First-principles data

We ran r2SCAN meta-GGA on NaCoNbS3 (P2_1/m, #11) and found that its shortest Co–S distance is 2.23 Å, its shortest Nb–S distance is 2.42 Å and its shortest Na–S distance is 2.82 Å.
We ran r2SCAN+rVV10 on NaTl2SbBr6 (P2_1/c, #14) and found that its avg. Bader vol. (Na) is 9.4 Å³, its avg. Bader vol. (Tl) is 31.2 Å³, its avg. Bader vol. (Sb) is 20.1 Å³ and its avg. Bader vol. (Br) is 38.0 Å³.
We ran r2SCAN+rVV10 on GdTe3 (Cmcm) and found that its number of electrons in occupied 5d states per Gd atom is 2.0, its number of electrons in occupied 4f states per Gd atom is 7.1, its centre of gravity of the occupied Gd 4f states with respect to the Fermi energy is -5.43 eV, its number of electrons in occupied 5s states per Te atom is 1.8, its centre of gravity of the occupied Te 5s states with respect to the Fermi energy is -11.12 eV and its number of electrons in occupied 5p states per Te atom is 4.2.
We ran r2SCAN shifted to the HSE06 gap+SOC on Bi4Ge3O12 (I-43d, #220) and found that its direct absorption onset at α = 10 μm⁻¹ is 4.70 eV, its absorption coefficient at 589 nm from direct transitions is 0.00 per μm and its maximum theoretical PV efficiency for a 0.5-micrometer-thick absorber (direct absorption only) is 0.0 %.